Simulation summary

Nb5Ru6Pd (space group Immm) by PET-OMat-S (machine-learned potential) → shear modulus (Hill average) 71.15 GPa, Young's modulus (Hill average) 193.1 GPa, Poisson's ratio (Hill average) 0.357, longitudinal speed of sound in a polycrystal 5.586 km/s, transverse speed of sound in a polycrystal 2.635 km/s, elastic Debye temperature 351.1 K
WTa2Ru5 (space group Fmm2) by PET-OMat-S (machine-learned potential) → shear modulus (Hill average) 83.11 GPa, Young's modulus (Hill average) 225.4 GPa, highest zone-centre vibration of the computed cell 243.1 cm⁻¹, Poisson's ratio (Hill average) 0.356, longitudinal speed of sound in a polycrystal 5.089 km/s, transverse speed of sound in a polycrystal 2.407 km/s
Sn3Ge4 (space group C2/m) by MACE-MPA-0 (machine-learned potential) → shear modulus (Hill average) 18.09 GPa, Young's modulus (Hill average) 48.15 GPa, Poisson's ratio (Hill average) 0.331, Vickers hardness (empirical estimate) 2.731 GPa, longitudinal speed of sound in a polycrystal 3.617 km/s, transverse speed of sound in a polycrystal 1.818 km/s
BaCa2MgSi2O8 (space group P-3) by DFT-PBEsol → shear modulus (Hill average) 62.77 GPa, Young's modulus (Hill average) 158.5 GPa, elastic constant C11 189.4 GPa, elastic constant C12 87.14 GPa, elastic constant C13 50.24 GPa, elastic constant C33 246.8 GPa
In2Ga3P4As (space group Imm2) by PET-OMAD-S (machine-learned potential) → shear modulus (Hill average) 35.06 GPa, Young's modulus (Hill average) 89.86 GPa, highest zone-centre vibration of the computed cell 359.2 cm⁻¹, Poisson's ratio (Hill average) 0.281, Vickers hardness (empirical estimate) 5.294 GPa, longitudinal speed of sound in a polycrystal 4.960 km/s
CaAg2S2 (space group P-3m1) by SevenNet-0 (machine-learned potential) → shear modulus (Hill average) 18.94 GPa, Young's modulus (Hill average) 51.16 GPa, elastic constant C11 80.29 GPa, elastic constant C12 46.85 GPa, elastic constant C13 44.28 GPa, elastic constant C33 82.47 GPa
CsHgFCl2 (space group P2_1/m) by DFT-PBEsol → shear modulus (Hill average) 5.81 GPa, Young's modulus (Hill average) 15.36 GPa, Poisson's ratio (Hill average) 0.323, longitudinal speed of sound in a polycrystal 2.088 km/s, transverse speed of sound in a polycrystal 1.068 km/s
Zn2SiGeAs4 (space group Ama2) by SevenNet-l3i5 (machine-learned potential) → shear modulus (Hill average) 20.20 GPa, Young's modulus (Hill average) 54.28 GPa, highest zone-centre vibration of the computed cell 363.4 cm⁻¹, energy of mixing from ZnGeAs2 and ZnSiAs2 in the Ama2 structure -11.34 meV/atom, Poisson's ratio (Hill average) 0.344, longitudinal speed of sound in a polycrystal 4.215 km/s
Ru5Ni5IrCo (space group Imm2) by PET-OMat-S (machine-learned potential) → shear modulus (Hill average) 107.6 GPa, Young's modulus (Hill average) 281.1 GPa, highest zone-centre vibration of the computed cell 246.5 cm⁻¹, energy of mixing from Ru5Ir6Co and Ru5Ni6Co in the Immm structure 2.639 meV/atom, Poisson's ratio (Hill average) 0.306, longitudinal speed of sound in a polycrystal 5.746 km/s
MgTiZn2 (space group Fm-3m) by PET-MAD-S 1.6 (machine-learned potential) → shear modulus (Hill average) 36.35 GPa, Young's modulus (Hill average) 94.26 GPa, elastic constant C11 101.4 GPa, elastic constant C12 65.11 GPa, elastic constant C44 57.73 GPa, Poisson's ratio (Hill average) 0.296
In3AlP2As2 (space group Fmm2) by DFT (r2SCAN) → shear modulus (Hill average) 35.36 GPa, Young's modulus (Hill average) 90.38 GPa, Poisson's ratio (Hill average) 0.278, Vickers hardness (empirical estimate) 5.340 GPa, longitudinal speed of sound in a polycrystal 4.926 km/s, transverse speed of sound in a polycrystal 2.732 km/s
Zr3TiCo2Ni2Ge4 (space group Pm) by PET-OMat-S (machine-learned potential) → shear modulus (Hill average) 75.36 GPa, Young's modulus (Hill average) 193.8 GPa, highest zone-centre vibration of the computed cell 287.3 cm⁻¹, energy of mixing from Zr2CoNiGe2 and Ti2CoNiGe2 in the Pmc21 structure 6.006 meV/atom, Poisson's ratio (Hill average) 0.285, longitudinal speed of sound in a polycrystal 5.720 km/s
Mg2InY3Zn3 (space group Amm2) by PET-OMAD-S (machine-learned potential) → shear modulus (Hill average) 32.58 GPa, Young's modulus (Hill average) 82.41 GPa, highest zone-centre vibration of the computed cell 256.3 cm⁻¹, energy of mixing from MgYZn and InYZn in the P-62m structure -24.91 meV/atom, Poisson's ratio (Hill average) 0.265, longitudinal speed of sound in a polycrystal 4.371 km/s
Tl3SbAs2Te6 (space group C2/m) by DFT-PBEsol (remark: doubtful: it relaxed to a cell whose proportions differ from the given one's by over 8%) → shear modulus (Hill average) 22.70 GPa, Young's modulus (Hill average) 57.07 GPa, highest zone-centre vibration of the computed cell 145.9 cm⁻¹, energy of mixing from TlAsTe2 and TlSbTe2 in the R-3m structure 4.649 meV/atom, Poisson's ratio (Hill average) 0.257, longitudinal speed of sound in a polycrystal 3.041 km/s
Mn2Co8Al3In3 (space group Pm) by SevenNet-0 (machine-learned potential) → shear modulus (Hill average) 40.38 GPa, Young's modulus (Hill average) 111.8 GPa, highest zone-centre vibration of the computed cell 293.0 cm⁻¹, energy of mixing from MnCo4In3 and MnCo4Al3 in the R-3m structure 36.13 meV/atom, Poisson's ratio (Hill average) 0.384, longitudinal speed of sound in a polycrystal 5.164 km/s
MgHfZrAg (space group P4mm) by MACE-MPA-0 (machine-learned potential) → shear modulus (Hill average) 39.52 GPa, Young's modulus (Hill average) 100.6 GPa, elastic constant C11 142.7 GPa, elastic constant C12 32.82 GPa, elastic constant C13 59.62 GPa, elastic constant C33 84.80 GPa